Simulation summary

formula, space group, case, functional, result
GaCu2La2, Immm, -, r2SCAN, ρph(300 K) along the most conductive axis 128.48 μΩ·cm
In3MgSr, I-4m2, -, PBEsol, ρph(300 K) along the most conductive axis 17.32 μΩ·cm; resistivity anisotropy ρ_max/ρ_min 2.01; electron-phonon resistivity at 77 K in the Ziman approximation 4.46 μΩ·cm; temperature coefficient of resistivity (TCR) due to electron-phonon scattering at room temperature 0.344 % per K; τ_Drude(300 K) 13.0 fs; ħω_p (PBEsol) 4.25 eV
InNbS2, P-6m2, -, PBEsol, ρph(300 K) along the most conductive axis 51.05 μΩ·cm; resistivity anisotropy ρ_max/ρ_min 1.14; electron-phonon resistivity at 77 K in the Ziman approximation 10.63 μΩ·cm; temperature coefficient of resistivity (TCR) due to electron-phonon scattering at room temperature 0.362 % per K; τ_Drude(300 K) 10.4 fs; ħω_p (PBEsol) 2.90 eV
LaYPd4, F-43m, spin-orbit: if heavy, r2SCAN, "ρph(300 K) along the most conductive axis 59.14 μΩ·cm; resistivity anisotropy ρ_max/ρ_min 1.00; Ziman resistivity ρe-ph at T = 77 K (r²SCAN plus SOC correction, if any) 13.84 μΩ·cm; r2SCAN phonon-limited temperature coefficient of resistivity α at room temperature with any correction for spin-orbit coupling 0.338 % per K; r2SCAN Drude scattering time τ of electrons at room temperature, including any SOC correction 9.9 fs; r²SCAN intraband plasma frequency with spin-orbit coupling correction, if any 2.89 eV"
Ir3Fe5, P4/mmm, -, PBEsol, ρph(300 K) along the most conductive axis 21.81 μΩ·cm; average transport spin polarization P (phonon scattering only) 54 %; absolute value of the average spin polarisation of the phonon-limited current 54 %; maximum current spin polarization in any direction (electron–phonon scattering only) 56 %
Al7La2, P-3m1, -, r2SCAN, ρph(300 K) along the most conductive axis 22.38 μΩ·cm
GaMoNbC, P-3m1, -, PBEsol, ρph(300 K) along the most conductive axis 20.78 μΩ·cm; resistivity anisotropy ρ_max/ρ_min 8.62; electron-phonon resistivity at 77 K in the Ziman approximation 3.55 μΩ·cm; temperature coefficient of resistivity (TCR) due to electron-phonon scattering at room temperature 0.405 % per K; τ_Drude(300 K) 8.5 fs; ħω_p (PBEsol) 4.42 eV
AlCa2Si3, Imm2, -, PBEsol, ρph(300 K) along the most conductive axis 26.87 μΩ·cm; resistivity anisotropy ρ_max/ρ_min 2.17; electron-phonon resistivity at 77 K in the Ziman approximation 6.73 μΩ·cm; temperature coefficient of resistivity (TCR) due to electron-phonon scattering at room temperature 0.365 % per K; τ_Drude(300 K) 7.4 fs; ħω_p (PBEsol) 4.09 eV
Nb6GaC4, Cmcm, -, PBEsol, ρph(300 K) along the most conductive axis 39.64 μΩ·cm; resistivity anisotropy ρ_max/ρ_min 1.70; electron-phonon resistivity at 77 K in the Ziman approximation 5.18 μΩ·cm; temperature coefficient of resistivity (TCR) due to electron-phonon scattering at room temperature 0.422 % per K; τ_Drude(300 K) 10.5 fs; ħω_p (PBEsol) 3.07 eV
RuZr4, I4/m, -, r2SCAN, ρph(300 K) along the most conductive axis 40.11 μΩ·cm
Rh3Mg2Sc, P-3m1, -, r2SCAN, ρph(300 K) along the most conductive axis 4.21 μΩ·cm
In3Mg5, Cmmm, spin-orbit: if heavy, r2SCAN, "ρph(300 K) along the most conductive axis 8.05 μΩ·cm; resistivity anisotropy ρ_max/ρ_min 1.14; Ziman resistivity ρe-ph at T = 77 K (r²SCAN plus SOC correction, if any) 1.61 μΩ·cm; r2SCAN phonon-limited temperature coefficient of resistivity α at room temperature with any correction for spin-orbit coupling 0.352 % per K; r2SCAN Drude scattering time τ of electrons at room temperature, including any SOC correction 10.2 fs; r²SCAN intraband plasma frequency with spin-orbit coupling correction, if any 7.51 eV"